The neutral point defect $\mathrm{Se_{Ga}}$ in In$_3$GaTeSe$_3$ (Pmn2$_1$, no. 31) (32-atom cell) was studied in evGW@r2SCAN, where its calculated largest E$_g$ near the Fermi energy equals 0.985 eV and its calculated occupied-unoccupied gap equals 0.985 eV.
Within r2SCAN+rVV10, the point defect $\mathrm{As_{Se}}$ (site 1 of 3) in PdSe$_6$Cl$_2$ (P2$_1$/c, no. 14) (1 in 24) is found to have a calculated largest E$_g$ near the Fermi energy of 0.746 eV and a calculated occupied-unoccupied gap of 0.746 eV.
Within GW (G0W0@HSE06), tribarium silicate (P$\bar{4}$3m, no. 215) is found to have a calculated largest E$_g$ near the Fermi energy of 4.764 eV and a calculated occupied-unoccupied gap of 4.764 eV.
Mg3BN3 (P63/mmc) was studied in BLYP, where its calculated largest E$_g$ near the Fermi energy equals 1.541 eV and its calculated occupied-unoccupied gap equals 1.541 eV.
orthorhombic beryllium silicon nitride (Pna2$_1$, no. 33) was studied in HSEsol, where its calculated largest E$_g$ near the Fermi energy equals 6.380 eV and its calculated occupied-unoccupied gap equals 6.380 eV.
NaScPb$_2$O$_6$ (R3, no. 146) was studied in optB86b-vdW, where its calculated largest E$_g$ near the Fermi energy equals 1.063 eV and its calculated occupied-unoccupied gap equals 1.063 eV.
magnesium orthogermanate (Imma, no. 74) was studied in LDA+U, where its calculated largest E$_g$ near the Fermi energy equals 2.909 eV and its calculated occupied-unoccupied gap equals 2.909 eV. When Mg2GeO4 (spinel, Fd-3m) is measured, the optical gap is 5.1 eV (film, spectroscopic ellipsometry).
The point defect $\mathrm{S_{As}}$ in Cs$_2$GeAs$_2$ (Ibam, no. 72) (1 in 12) was studied in HSE, where its calculated largest E$_g$ near the Fermi energy equals 0.814 eV, its calculated occupied-unoccupied gap equals 0.814 eV, its total magnetic moment per cell equals 1 Bohr magnetons and its maximum atom-resolved spin moment equals 0.198 Bohr magnetons.